An O atom (bonded to 2 Ga and 1 Zn; 2.86 Å from the defect) at an O vacancy holding one H (charge -1; as H on metal; the missing O was bonded to 1 In, 1 Ga and 1 Zn; nearest metals In at 2.0 Å, Zn at 2.0 Å, Ga at 2.0 Å, Ga at 3.0 Å and Zn at 3.7 Å) in amorphous InGaZnO4 of low density (4.75 g/cm³) was studied in DFT-r2SCAN (remark: not checked against measurements; a learned potential made the glass; it may ionize in a larger cell; metals trap two of the electrons, and in HSE06 such forms are almost never as stable as charge +1; without the cell's charged background, about 0.2 eV higher per unit of positive charge; with the core hole its sign may differ), where its ΔE_B(O 1s, initial state) with respect to the pristine-film O average equals 0.43 eV and its initial-state O 1s core-level shift (CLS) from the same atom's binding energy in the pristine structure equals -0.03 eV.
Within r²SCAN+rVV10, polar orthorhombic (Pca21) ZrO2 with Sr on 3.12% of the cation sites and compensating vacancies on 1.56% of the O sites ((001) film at -1% biaxial strain, one quasi-random Zr31SrO63 cell, lowest unconstrained path found for polarization reversal in 32 formula units) is found to have a saddle-point volume per cation site of 33.81 Å3 and a theoretical energy gap (at the transition state) of 4.1 eV.
Within ωB97M-V/SMD//B3LYP-D4, the transition state in the aqueous cleavage of the Si-N bond of Si(CH3)2(NH2)-NHSiH3 (a cluster model of SiCN) by water (3 further explicit waters, in pure water, direct path with no adduct; at this point: Si-O forms, Si-N breaks and H transfer) is found to have a Si-N Wiberg bond order (bond to the leaving group) of 0.52, a charge of the central Si in Knizia's intrinsic atomic orbital scheme of 1.57 e, an IAO partial charge of the leaving nitrogen atom of -0.94 e and a Wiberg index of the developing Si···O bond of 0.13.
The coherent twin boundary on (111) in Al3Sc (space group Pm-3m) (under 2% tensile biaxial strain in the plane) was studied in PBEsol on r²SCAN geometries (remark: not checked against measurements), where its fault energy per unit area equals 46.2 mJ/m².
Within transition-state theory on rev-vdW-DF2//r²SCAN+rVV10, HfCl4 adsorbed on a full inhibitor layer of acetic acid (bound by AcOH + OH* → C2H3O2* + H2O; 5.4 per nm²), less one molecule per cell, on non-crystalline Al2O3 with 7.2 surface OH groups per square nanometer (1.11 nm² cell, gas at 10 Pa) (remark: not checked against measurements; one patch of a glass that a learned potential made; the reference layer relaxed to a lower form; the slab has a lower form; with estimated vibrations) is found to have a common logarithm of the fraction of sites occupied by the intact molecule at equilibrium at 250 °C, disregarding reactions of -0.4.
(tert-butyl)phosphine adsorbed on methylated a-SiO2 (SiOCH model) with 2.8 Si-CH3 and 1.4 OH per nm² (1.45 nm² cell, gas at 10 Pa) was studied in transition-state theory on r²SCAN+rVV10 (remark: not checked against measurements; one patch of a glass that a learned potential made; the slab may have a lower form), where its common logarithm of the fraction of sites occupied by the intact molecule at equilibrium at 250 °C, disregarding reactions equals -7.0.
a substrate-free Hf0.5Zr0.5O2 film with a thickness of 5 cation layers, cut parallel to the (111) plane of the polar Pca21 crystal (polar axis c, Hf and Zr in alternate planes, with 4 × (O replaced by 2 F) on each face per 45 Å² cell) was studied in r²SCAN+rVV10 (remark: not checked against measurements), where its mean bond length of F bound to 2 cations (inside the film) equals 2.21 Å, its mean Bader charge of F bound to 2 cations (inside the film) equals -0.79 e, its mean bond length of F bound to 3 cations (inside the film) equals 2.30 Å and its mean Bader charge of F bound to 3 cations (inside the film) equals -0.78 e.
the cleavage of the Si-N bond in Si(NH2)2(OH)-NHSiH3 (Si3N4 cluster model) by aqueous HF in the presence of H3PO4 (3 further explicit waters, etchant at 1 mol/L, its parts already together, associative path) was studied in ωB97M-V/SMD//B3LYP-D4 (remark: this method missed its lab check; the vibrations don't confirm a saddle), where its electronic energy of the first transition state (Si-F bond formation) relative to the separated reactants equals -63.0 kJ mol⁻¹.
Within r²SCAN+rVV10, monoclinic HfO2 (P21/c) with uncompensated O vacancies on 3.12% of O sites (clamped to the polar phase's (001) plane at -2% biaxial strain, in its own lowest orientation, Hf32O62 cell) is found to have a mean net Bader charge of Hf of 2.63 e and a mean net Bader charge of O of -1.36 e.
Within B2GP-PLYP-D3(BJ)//ωB97X-D3(BJ), gaseous Zr(NHMe)(OMe)3 (name: trimethoxo(methylamido)zirconium) (remark: not checked against measurements; the ion is at best metastable) is found to have an EA_ad of -0.51 eV and a vertical detachment energy of the anion of 0.52 eV.
Within B3LYP-D4/C-PCM, the intermediate in the aqueous cleavage of the Si-H bond of Si(GeH3)(OH)2-H (a cluster model of SiGe) by HF2⁻ (3 further explicit waters, etchant at 1 mol/L, associative path; at this point: adduct) is found to have an internuclear distance of the scissile Si–H bond to the leaving group of 1.482 angstrom, a new-bond length d(Si–F) of 1.779 angstrom and an entering group–reaction centre–leaving group bond angle of 89 deg.
Within HSE06 on r²SCAN geometries, a Zn atom (neighbours O at 1.91, 1.99 and 2.00 Å; H at 1.62 Å; nearest metal In at 3.01 Å; 1.62 Å from the defect) at an O vacancy holding one H (charge -1; as H on metal; the missing O was bonded to 2 In and 1 Zn; nearest metals Ga at 1.1 Å, Zn at 1.8 Å, Zn at 2.0 Å, In at 3.3 Å and Zn at 3.4 Å) in non-crystalline In–Ga–Zn oxide with [In]:[Ga]:[Zn] = 3:1:1 (remark: such values missed their lab check; a learned potential made the glass; it may ionize in a larger cell; metals trap two of the electrons, and in HSE06 such forms are almost never as stable as charge +1) is found to have a ⁶⁷Zn quadrupole coupling C_Q (eQV_zz/h) of 16.1 MHz and an electric field gradient asymmetry parameter of 0.50.